DFT results

The Hf_Y defect (next to 6 S) in Y₆Se₂S₃ (C2/m, no. 12) (1/18 substitution) was studied in r2SCAN, where its N(E) within ~0.4 eV of EF equals 0.595 states/eV per atom.
Within r2SCAN+rVV10, the Sn_Sr[0] defect in Sn₃Mg₆Sr₂ (P31m, no. 157) (33-atom cell, chemical potentials of the pure elements) is found to have a formation energy E_f of 2.80 eV.
The Si_Au[0] defect in AuMn₄SiC₂ (P6̄m2, no. 187) (32 atoms/cell) was studied in r2SCAN, where its N(E) within ~0.4 eV of EF equals 0.488 states/eV per atom, its spin polarization near EF equals -35.39 %, its net spin magnetisation per cell equals 39.59 μB and its highest spin moment of any atom equals 2.680 μB.
Within r2SCAN+SOC, the (112̄0) face of rubidium hexafluorobismuthate (R3̄, no. 148) (3.9 Å slab) is found to have an E_vac − E_CBM of 5.79 eV.
CoLaC (P4₂/mmc, no. 131) was studied in PBEsol, where its unit-cell edge length a equals 3.622 Å and its c-axis lattice parameter equals 7.626 Å.
The (1 0 0) face of TiZrSi (P4/nmm, no. 129) (9.4 Å slab) was studied in BEEF-vdW, where its work function Φ equals 3.97 eV.
Within WC, C substituting for N (next to 3 Ta and 3 V) in Ta2NbVN4 (P-6m2) (1 in 16) (remark: doubtful: it includes the strain energy of another functional's geometry) is found to have a substitution energy of 2.26 eV.
The (0 0 1) face of GaAuCa (C2/m, no. 12) (10.7 Å slab) was studied in r2SCAN+SOC, where its N(E) within ~0.2 eV of EF equals 0.383 states/eV per atom.
Within HSE06, the (110) surface of MgPd8 (I4/mmm) (11.7 Å film) is found to have a work function Φ of 5.06 eV.
The Ga_Si[0] defect in ordered Ba₀.₅Ca₀.₅GaSi (P6₃/mmc, no. 194) (36-atom cell, chemical potentials of the pure elements) was studied in r2SCAN+SOC, where its formation energy E_f equals -0.21 eV.
The (100) surface of Ti3CoSi2 (Pnnm) (12.6 Å film) was studied in PBEsol, where its work function Φ equals 4.20 eV.
The (1 0 0) face of Zn₄La (Cmcm, no. 63) (12.5 Å slab) was studied in r2SCAN+SOC, where its calculated Eg equals 0.00 eV.
Within rVV10, a sheet of TaMoS4 (Pc) (2 layers) is found to have a work function Φ of 6.12 eV.
Within r2SCAN, the (1 0 0) face of Rh₂Ge (Pnma, no. 62) (10.8 Å slab) is found to have a calculated Eg of 0.00 eV.
The Vac_Cr[0] defect in Al₅CoCr (P4/mmm, no. 123) (28 atoms/cell) was studied in PBEsol+DMFT, where its largest paramagnetic-state d-shell local moment at long times equals 2.566 μB and its max. d-shell μ_inst equals 3.065 μB.
ordered Sc₀.₂In₀.₄Al₀.₂Ga₀.₂N (Cm, no. 8) was studied in RPA@r2SCAN, where its ΔH_mix relative to ScIn₂Ga₂N₅ (Cm) and ScIn₂Al₂N₅ (Cm) equals 1.002 meV/atom.
Within PBEsol, IrBaCsH₆ (F4̄3m, no. 216) is found to have a Hill-averaged Poisson ratio of 0.366, a vL (polycrystal) of 2.790 km/s, a polycrystalline transverse sound velocity of 1.284 km/s and a Debye temperature ΘD from the average sound velocity of 172.0 K.
The (100) surface of Sc5In2Al (I4/mmm) (4.5 Å film) was studied in HSE06 (remark: doubtful: it includes the strain energy of another functional's geometry), where its γ_surf equals 1.03 J m-2.
Within r2SCAN, the (1 0 0) face of AlHf₂Si₂ (Immm, no. 71) (7.7 Å slab) is found to have a N(E) within ~0.2 eV of EF of 0.516 states/eV per atom.
Ni₂PtPdGe₂ (P4mm, no. 99) was studied in optB88-vdW, where its N(E) within ~0.4 eV of EF equals 0.249 states/eV per atom.
A neutral Si interstitial in Ge7Si7C2 (Cm) (32-atom cell, from the pure elements) was studied in HSE06 (remark: doubtful: it includes the strain energy of another functional's geometry), where its formation energy E_f equals 1.40 eV.
Within rVV10, L12 PdCu3 (Pm-3m) is found to have a N(E) within ~0.4 eV of EF of 0.398 states/eV per atom.
The Te_As defect in In₄N₂AsSb (Pmm2, no. 25) (1/4 substitution) was studied in PBEsol, where its N(E) within ~0.4 eV of EF equals 0.267 states/eV per atom.
Within r2SCAN, the (11-20) surface of Hf4GaGeC2 (P-6m2) (4.9 Å film) is found to have a work function Φ of 3.44 eV.
A neutral Sb-on-Pd antisite (next to 3 Mg, 7 Pd and 2 Sb) in MgPd4Sb (C2/m) (36-atom cell, from the pure elements) was studied in PBEsol, where its formation energy E_f equals 0.39 eV.
Within MACE-MPA-0 (machine-learned potential), ordered BaMgSi₀.₂₅Ge₀.₇₅ (Pm, no. 6) is found to have an E_f of -0.46 eV per atom.
VZrNb₂B₃ (Cm, no. 8) was studied in PET-OMAD-S (machine-learned potential), where its polycrystalline transverse sound velocity equals 4.072 km/s and its Debye temperature ΘD from the average sound velocity equals 566.2 K.
PtPdNi2 (R-3m) was studied in r2SCAN, where its lowest optical phonon frequency at Γ (imaginary shown as negative) equals 71.30 cm^-1.
The (101̄0) face of MnK₂GeF₆ (R3̄, no. 148) (7.0 Å slab) was studied in HSE12, where its ionisation energy equals 6.23 eV.
Within r2SCAN+rVV10, PbCa₄GeO₈ (Cmmm, no. 65) (remark: doubtful: it includes the strain energy of another functional's geometry) is found to have a ΔH_mix relative to Ca₂GeO₄ (I4/mmm) and Ca₂PbO₄ (I4/mmm) of 13.22 meV/atom.
Within SCAN+rVV10, ZrHfS (Imm2, no. 44) (remark: doubtful: the average over energy may be far from the value at the Fermi level itself, and can even change the other way) is found to have a N(E) within ~0.4 eV of EF of 0.462 states/eV per atom.
211 MAX phase AlTa₂C was studied in LDA, where its N(E) within ~0.4 eV of EF equals 0.314 states/eV per atom.